Calculated properties

compound; symmetry; case; theory; remark; result
TaC; F4̄3m; (110) slab, 10.1 Å thick; DFT (PBEsol); -; density of electronic states g(E) within roughly 0.2 eV on either side of the Fermi level 0.426 states/eV per atom
TaMoC₂; P6̄m2; (112̄0) slab, 7.4 Å thick; DFT (PBEsol); -; density of electronic states g(E) within roughly 0.2 eV on either side of the Fermi level 0.610 states/eV per atom
FeB-type LaSi; -; (010) slab, 7.9 Å thick; DFT-LDA; -; density of electronic states g(E) within roughly 0.2 eV on either side of the Fermi level 0.794 states/eV per atom
B2 TaW; -; (110) slab, 6.9 Å thick; DFT (PBE); -; density of electronic states g(E) within roughly 0.2 eV on either side of the Fermi level 0.984 states/eV per atom
WPt₃; I4/mmm; (100) slab, 5.9 Å thick; DFT (PBE); -; density of electronic states g(E) within roughly 0.2 eV on either side of the Fermi level 0.973 states/eV per atom
omega-Ti; -; (0001) slab, 6.5 Å thick; DFT (PBE); -; density of electronic states g(E) within roughly 0.2 eV on either side of the Fermi level 1.354 states/eV per atom
NbWMo; Fmm2; (010) slab, 9.0 Å thick; DFT (PBE); -; density of electronic states g(E) within roughly 0.2 eV on either side of the Fermi level 0.808 states/eV per atom
ZrSnSe₂Te₂; Pm; sheet, 2 monolayers; PBE+D3(BJ); -; density of electronic states g(E) within roughly 0.2 eV on either side of the Fermi level 0.269 states/eV per atom
TaW₃Si₈; Cmmm; (010) slab, 7.9 Å thick; DFT (PBE); -; density of electronic states g(E) within roughly 0.2 eV on either side of the Fermi level 0.599 states/eV per atom
La₂SbBi; R3̄m; -; DFT (PBEsol); -; "density of electronic states g(E) within roughly 0.2 eV on either side of the Fermi level 0.161 states/eV per atom; average electron speed at the Fermi level 5.114 10⁵ m/s"
FeB₄; Pnnm; (001) slab, 6.0 Å thick; DFT (PBE); doubtful; density of electronic states g(E) within roughly 0.2 eV on either side of the Fermi level 0.469 states/eV per atom
AuAg₃; -; (0001) film, ~10 Å thick, outermost Ag replaced by Mg; DFT (PBE); doubtful; density of electronic states g(E) within roughly 0.2 eV on either side of the Fermi level 0.306 states/eV per atom
WMoO5; Amm2; (010) surface, 7.5 Å film; r2SCAN meta-GGA; doubtful; density of electronic states g(E) within roughly 0.2 eV on either side of the Fermi level 0.287 states/eV per atom
CoAl₃; P4/mmm; (110) slab, 5.8 Å thick; DFT (PBEsol); doubtful; density of electronic states g(E) within roughly 0.2 eV on either side of the Fermi level 0.761 states/eV per atom
FePd; P63/mmc; (10-10) surface, 4.6 Å film; DFT (PBE); -; "density of electronic states g(E) within roughly 0.2 eV on either side of the Fermi level 0.626 states/eV per atom; spin polarisation of the electronic states near the Fermi level -51.66 %; largest local spin magnetic moment μ_spin 3.169 μ_B"
VW₂N₃; Amm2; (010) slab, 7.1 Å thick; r²SCAN+SOC; -; density of electronic states g(E) within roughly 0.2 eV on either side of the Fermi level 0.407 states/eV per atom